Simulation summary

When Ir1 Ni1 P2 Sr1 [I-4m2, #119] is calculated with HSE, the cell volume per atom is 17.7 A^3/atom. When ordered CdS0.5Te0.5 [R3m, #160] is calculated with PBEsol+U, the cell volume per atom is 29.4 A^3/atom. We ran r²SCAN on YTl2BiS4 [P2/m] and found that its cell volume per atom is 26.8 A^3/atom. We ran OFR2 on Hf1 Pt6 Sr3 Ti2 [Cmmm, #65] and found that its cell volume per atom is 19.9 A^3/atom. We ran Stillinger-Weber (force field) on Cd3 S2 Se1 [Cmc21, #36] and found that its cell volume per atom is 25.8 A^3/atom. When Pd2 Ti1 [I4/mmm, #139] (uniaxially strained by +2% along [100]) is calculated with vdW-DF2, the cell volume per atom is 16.8 A^3/atom. When Br3 Cl2 In3 Tl2 [Cm, #8] is calculated with BEEF-vdW, the cell volume per atom is 38.5 A^3/atom. We ran GGA-PBEsol on Cu4 Sn1 [I4/m, #87] ((001) plane strained biaxially by +1.6%) and found that its cell volume per atom is 13.4 A^3/atom.